Relaxed structures from a DFT study of interstitial Al in HfZrO4 (P-1)

They can include metastable forms and reference structures, such as a clean host or a free molecule. Learned potentials proposed many of the starting structures, and made any amorphous part.

A periodic cell (AlHf12O48Zr12, net moment 1 μB), relaxed in HSE06:
73
Lattice="-6.0065 5.1987 -5.2178 -6.0416 -5.2094 -5.2139 -3.3502 0.0228 10.493" pbc="T T T"
O -8.57 -0.865 -7.038
Zr -10.283 0.215 -6.732
Hf -7.45 -2.422 -6.336
Hf -7.378 2.805 -6.328
O -9.149 1.765 -6.047
O -10.929 -1.279 -5.325
O -6.471 1.334 -5.174
O -6.287 -4.015 -5.094
O -11.407 1.261 -5.076
O -8.151 -1.738 -4.416
O -8.136 3.496 -4.415
Hf -9.836 -2.82 -4.103
Hf -9.827 2.381 -4.121
Zr -6.862 -0.229 -3.754
Zr -12.055 -0.23 -3.678
O -8.619 0.887 -3.416
O -5.305 -1.365 -2.734
O -10.463 -1.348 -2.706
O -5.356 3.831 -2.717
O -5.86 -3.858 -2.478
O -10.935 1.348 -2.48
O -5.765 1.321 -2.517
O -7.614 -0.875 -1.815
O -2.486 -0.842 -1.797
O -7.649 4.311 -1.77
O -12.736 -0.856 -1.744
Zr -9.328 0.22 -1.535
Zr -4.232 0.174 -1.514
Zr -14.453 0.204 -1.423
Hf -6.458 -2.377 -1.067
Hf -6.445 2.804 -1.068
Hf -11.555 -2.358 -1.037
O -8.162 -3.455 -0.767
O -8.156 1.706 -0.772
O -3.097 1.699 -0.791
O -4.903 -1.253 -0.095
O -10.018 -1.231 -0.092
O -10.511 1.291 0.11
O -5.39 1.26 0.15
O -12.382 -1.729 0.844
O -7.177 3.454 0.832
O -7.187 -1.705 0.879
Hf -8.898 -2.784 1.133
Hf -8.92 2.379 1.117
Zr -11.218 -0.208 1.514
Zr -0.922 -0.247 1.532
Zr -6.045 -0.162 1.586
O -7.765 -4.347 1.841
O -12.94 0.865 1.825
O -2.627 0.878 1.847
O -7.784 0.873 1.881
O -9.659 -1.338 2.492
O -4.51 -1.338 2.547
O -9.411 3.801 2.609
O -10.213 1.403 2.684
O -9.982 -3.822 2.817
O -4.926 1.356 2.775
O -6.759 -0.767 3.648
Zr -8.737 0.206 3.706
Zr -3.329 0.239 3.749
Hf -5.533 -2.417 4.177
O -7.285 -3.453 4.463
O -7.198 1.692 4.493
O -9.283 -1.424 5.103
O -3.957 -1.283 5.161
O -9.125 3.913 5.178
Al -6.93 0 5.397
O -4.383 1.345 5.376
O -6.41 -1.649 6.065
Hf -8.114 2.385 6.317
Hf -8.124 -2.845 6.353
Zr -4.882 -0.164 6.904
O -6.736 0.9 7.033

A periodic cell (AlHf12O48Zr12, charge -1), relaxed in HSE06:
73
Lattice="-6.0065 5.1987 -5.2178 -6.0416 -5.2094 -5.2139 -3.3502 0.0228 10.493" pbc="T T T"
O -8.575 -0.869 -7.033
Zr -10.284 0.214 -6.73
Hf -7.454 -2.433 -6.34
Hf -7.376 2.817 -6.33
O -9.147 1.761 -6.041
O -10.922 -1.274 -5.324
O -6.475 1.329 -5.164
O -6.303 -4.02 -5.086
O -11.405 1.262 -5.07
O -8.167 -1.743 -4.415
O -8.151 3.509 -4.422
Hf -9.845 -2.832 -4.098
Hf -9.838 2.389 -4.117
Zr -6.881 -0.235 -3.751
Zr -12.043 -0.226 -3.664
O -8.622 0.899 -3.416
O -5.316 -1.366 -2.74
O -10.456 -1.348 -2.699
O -5.357 3.821 -2.714
O -5.864 -3.863 -2.476
O -5.759 1.313 -2.522
O -10.928 1.376 -2.466
O -7.627 -0.876 -1.827
O -2.484 -0.851 -1.834
O -7.662 4.299 -1.763
O -12.722 -0.839 -1.731
Zr -9.34 0.249 -1.52
Zr -4.219 0.164 -1.539
Zr -14.456 0.208 -1.411
Hf -6.473 -2.378 -1.078
Hf -6.446 2.808 -1.063
Hf -11.545 -2.345 -1.028
O -8.151 -3.466 -0.761
O -8.134 1.689 -0.758
O -3.097 1.689 -0.791
O -4.892 -1.258 -0.105
O -10.016 -1.192 -0.089
O -10.506 1.308 0.125
O -5.386 1.257 0.144
O -12.386 -1.726 0.842
O -7.179 -1.691 0.832
O -7.138 3.436 0.861
Hf -8.909 2.38 1.15
Hf -8.866 -2.776 1.164
Zr -11.221 -0.198 1.51
Zr -0.937 -0.251 1.557
Zr -6.057 -0.165 1.578
O -12.955 0.85 1.831
O -7.747 -4.345 1.854
O -7.793 0.851 1.873
O -2.649 0.875 1.866
O -9.688 -1.346 2.493
O -4.52 -1.315 2.56
O -9.404 3.809 2.624
O -10.23 1.41 2.69
O -9.98 -3.837 2.825
O -4.961 1.364 2.779
O -6.896 -0.869 3.535
Zr -8.747 0.192 3.711
Zr -3.394 0.235 3.789
Hf -5.524 -2.34 4.226
O -7.213 1.718 4.448
O -7.284 -3.462 4.474
O -9.306 -1.422 5.116
O -3.805 -1.33 5.201
O -9.129 3.911 5.188
Al -6.815 0.009 5.269
O -4.32 1.443 5.414
O -6.416 -1.698 6.084
Hf -8.125 -2.844 6.345
Hf -8.105 2.359 6.304
Zr -4.879 -0.169 6.821
O -6.731 0.893 7.001

A periodic cell (AlHf12O48Zr12, net moment 1 μB), relaxed in DD-RSH-CAM with forces of up to 0.21 eV/Å left:
73
Lattice="-6.0065 5.1987 -5.2178 -6.0416 -5.2094 -5.2139 -3.3502 0.0228 10.493" pbc="T T T"
O -8.591 -0.892 -7.064
Zr -10.279 0.216 -6.73
Hf -7.457 -2.423 -6.338
Hf -7.378 2.801 -6.329
O -9.132 1.74 -6.023
O -10.943 -1.281 -5.335
O -6.455 1.34 -5.173
O -6.271 -4.02 -5.084
O -11.394 1.264 -5.065
O -8.172 -1.717 -4.441
O -8.146 3.515 -4.437
Hf -9.834 -2.821 -4.104
Hf -9.821 2.383 -4.12
Zr -6.87 -0.231 -3.759
Zr -12.058 -0.229 -3.679
O -8.602 0.909 -3.395
O -5.326 -1.367 -2.742
O -10.475 -1.345 -2.714
O -5.373 3.833 -2.725
O -5.846 -3.862 -2.469
O -10.917 1.348 -2.47
O -5.754 1.32 -2.514
O -12.75 -0.88 -1.768
O -7.63 -0.897 -1.837
O -2.505 -0.868 -1.82
O -7.668 4.289 -1.793
Zr -9.32 0.223 -1.533
Zr -4.231 0.169 -1.518
Zr -14.445 0.201 -1.423
Hf -6.462 -2.377 -1.067
Hf -6.453 2.804 -1.067
Hf -11.554 -2.355 -1.038
O -3.083 1.671 -0.775
O -8.143 -3.476 -0.743
O -8.145 1.686 -0.748
O -4.912 -1.256 -0.107
O -10.029 -1.228 -0.101
O -10.5 1.297 0.12
O -5.38 1.265 0.16
O -12.394 -1.706 0.82
O -7.194 3.48 0.81
O -7.2 -1.679 0.861
Hf -8.891 -2.784 1.135
Hf -8.919 2.382 1.121
Zr -11.224 -0.203 1.516
Zr -0.929 -0.249 1.53
Zr -6.049 -0.157 1.589
O -7.742 -4.319 1.868
O -12.926 0.888 1.851
O -7.769 0.897 1.902
O -2.61 0.899 1.868
O -9.671 -1.337 2.486
O -4.524 -1.337 2.539
O -9.428 3.811 2.601
O -10.199 1.397 2.691
O -9.973 -3.829 2.823
O -4.908 1.354 2.784
O -6.761 -0.775 3.645
Zr -8.73 0.195 3.7
Zr -3.322 0.242 3.752
Hf -5.533 -2.417 4.181
O -7.271 -3.475 4.487
O -7.175 1.671 4.514
O -9.301 -1.431 5.099
O -3.97 -1.281 5.156
O -9.133 3.908 5.169
Al -6.93 -0.003 5.398
O -4.364 1.355 5.383
O -6.421 -1.636 6.051
Hf -8.112 2.391 6.315
Hf -8.123 -2.849 6.355
Zr -4.893 -0.154 6.906
O -6.745 0.902 7.032

A periodic cell (AlHf12O48Zr12, charge -1), relaxed in DD-RSH-CAM:
73
Lattice="-6.0065 5.1987 -5.2178 -6.0416 -5.2094 -5.2139 -3.3502 0.0228 10.493" pbc="T T T"
O -8.595 -0.895 -7.058
Zr -10.279 0.214 -6.727
Hf -7.461 -2.434 -6.341
Hf -7.375 2.812 -6.33
O -9.131 1.737 -6.018
O -10.935 -1.277 -5.335
O -6.459 1.333 -5.161
O -6.288 -4.024 -5.077
O -11.391 1.266 -5.058
O -8.187 -1.722 -4.439
O -8.16 3.527 -4.444
Hf -9.842 -2.833 -4.099
Hf -9.831 2.39 -4.116
Zr -6.889 -0.237 -3.755
Zr -12.048 -0.227 -3.667
O -8.605 0.92 -3.394
O -5.337 -1.368 -2.747
O -10.469 -1.343 -2.71
O -5.377 3.823 -2.722
O -5.85 -3.868 -2.466
O -5.747 1.31 -2.519
O -10.908 1.374 -2.458
O -2.502 -0.878 -1.855
O -12.737 -0.862 -1.757
O -7.644 -0.897 -1.848
O -7.68 4.278 -1.785
Zr -9.333 0.25 -1.519
Zr -4.216 0.159 -1.542
Zr -14.45 0.204 -1.411
Hf -6.476 -2.378 -1.077
Hf -6.453 2.807 -1.063
Hf -11.546 -2.341 -1.03
O -3.082 1.661 -0.774
O -8.132 -3.487 -0.737
O -8.124 1.67 -0.736
O -4.902 -1.263 -0.116
O -10.031 -1.187 -0.099
O -10.496 1.313 0.134
O -5.376 1.262 0.154
O -12.397 -1.705 0.82
O -7.195 -1.663 0.814
O -7.154 3.46 0.837
Hf -8.859 -2.775 1.165
Hf -8.91 2.385 1.15
Zr -11.227 -0.194 1.511
Zr -0.944 -0.252 1.556
Zr -6.061 -0.159 1.581
O -7.726 -4.318 1.88
O -12.939 0.873 1.856
O -7.775 0.878 1.895
O -2.634 0.896 1.887
O -9.699 -1.344 2.487
O -4.532 -1.312 2.557
O -9.419 3.816 2.616
O -10.215 1.402 2.697
O -9.969 -3.841 2.831
O -4.941 1.366 2.785
O -6.893 -0.878 3.528
Zr -8.738 0.183 3.706
Zr -3.386 0.237 3.794
Hf -5.526 -2.345 4.227
O -7.273 -3.483 4.496
O -7.197 1.703 4.467
O -9.322 -1.429 5.112
O -3.821 -1.334 5.198
O -9.139 3.907 5.179
Al -6.815 0.01 5.269
O -4.305 1.449 5.418
O -6.432 -1.683 6.065
Hf -8.124 -2.847 6.347
Hf -8.103 2.365 6.303
Zr -4.89 -0.159 6.826
O -6.735 0.901 7.007

A periodic cell (AlHf12O48Zr12, atomic moments summing to 0.7 μB), relaxed in r2SCAN:
73
Lattice="-6.0065 5.1987 -5.2178 -6.0416 -5.2094 -5.2139 -3.3502 0.0228 10.493" pbc="T T T"
O -8.489 -0.842 -6.998
Zr -10.255 0.172 -6.724
Hf -7.393 -2.401 -6.321
Hf -7.427 2.784 -6.333
O -9.115 1.71 -6.01
O -10.925 -1.267 -5.305
O -6.488 -3.864 -5.172
O -6.272 1.2 -5.096
O -11.415 1.263 -5.07
O -8.16 -1.72 -4.406
O -8.133 3.453 -4.41
Hf -9.849 -2.822 -4.12
Hf -9.82 2.385 -4.107
Zr -6.944 -0.253 -3.685
Zr -12.069 -0.171 -3.635
O -8.667 0.869 -3.383
O -10.523 -1.352 -2.667
O -5.36 -1.382 -2.711
O -5.271 3.83 -2.734
O -5.791 -3.873 -2.514
O -5.854 1.358 -2.482
O -10.965 1.36 -2.442
O -7.651 -0.889 -1.751
O -2.527 -0.853 -1.807
O -7.581 4.334 -1.799
O -12.778 -0.774 -1.565
Zr -9.356 0.235 -1.464
Zr -4.26 0.222 -1.513
Hf -6.46 -2.401 -1.065
Hf -6.439 2.826 -1.068
O -8.169 -3.486 -0.777
O -8.144 1.763 -0.775
O -3.121 1.784 -0.835
O -9.976 -1.297 -0.051
O -4.901 -1.282 -0.105
O -5.386 1.274 0.135
Al -12.944 -0.005 0.171
O -10.411 1.347 0.162
O -7.197 -1.765 0.839
O -12.437 -1.66 0.851
O -7.174 3.484 0.879
Hf -8.939 -2.823 1.113
Hf -8.883 2.42 1.129
Zr -6.03 -0.228 1.534
Zr -0.836 -0.224 1.464
Zr -10.897 -0.175 1.689
O -7.767 0.848 1.823
O -12.77 0.888 1.807
O -2.612 0.89 1.785
O -7.821 -4.336 1.866
O -4.429 -1.355 2.512
O -9.631 3.856 2.488
O -9.413 -1.416 2.614
O -10.248 -3.786 2.68
O -4.927 1.363 2.732
O -9.976 1.393 2.816
O -6.698 -0.848 3.487
Zr -8.763 -4.993 3.702
Zr -3.309 0.226 3.683
Zr -8.431 0.212 3.8
Hf -5.533 -2.357 4.18
Hf -5.515 2.786 4.173
O -7.221 -3.507 4.493
O -7.263 1.765 4.456
O -3.993 -1.237 5.124
O -9.255 3.777 5.103
O -9.14 -1.298 5.186
O -4.489 1.303 5.32
O -6.364 -1.739 6.065
Hf -8.133 -2.817 6.323
Hf -8.105 2.362 6.351
Zr -5.193 -0.206 6.722
O -6.932 0.864 7.025
